DFT results

Compound & Space group & System & Functional & Average transverse strain [%] \\
\hline
WNi7 & P-6m2 & +1.5% uniaxial strain along [1-100] & r2SCAN & -0.459 \\
3R-tungsten disulfide & R3m & +1% uniaxial strain along [1-100] & HSE06+D3 & -0.169 \\
rhombohedral Pb$_3$Si$_{13}$ & R3m & +1.5% uniaxial strain along [0001] & r2SCAN & -0.300 \\
Y3RhAgPdGa3 & P-6 & +0.75% uniaxial strain along [11-20] & r2SCAN & -0.287 \\
tetragonal ordered LaCo$_2$In$_{0.5}$Ga$_{1.5}$ & P-4m2 & -0.5% uniaxial strain along [001] & r2SCAN & 0.187 \\
MnFe6Ge6 & P6/mmm & +1% uniaxial strain along [11-20] & r2SCAN & -0.212 \\
tetragonal manganese aluminum (MnAl) & P4/mmm & -1.5% uniaxial strain along [001] & PBEsol & 0.531 \\
trigonal zirconium molybdate (ZrMo$_2$O$_8$) & P-3m1 & -2% uniaxial strain along [11-20] & rev-vdW-DF2 & 0.726 \\